## bare silicon (001) surface with a 2×1 reconstruction, band of the Si-H stretch of SiH2 bonded to Cl and Si (2 modes per cell) at the reacting site after the step SiH3Cl(g) → SiH2Cl* + H* (at the two atoms of one dimer (bare Si and bare Si)), 2.4 nm² supercell
r2SCAN+rVV10 results
remark: the product may have lower forms
average bond length for the stretching mode: 1.483 Å
interatomic force constant along the bond axis, from the Cartesian Hessian: 16.8 eV/Å²

## α-Al2O3(0001) (hydroxylated, bridging OH: 15.3 nm⁻²), band of the O-H stretch of OH bonded to two Al (the higher in wavenumber of 2 such; 3 modes per cell) at the reacting site before the step O-H* + SiCl4 → O-SiCl3* + HCl, 1.4 nm² supercell
rev-vdW-DF2 results
average bond length for the stretching mode: 0.968 Å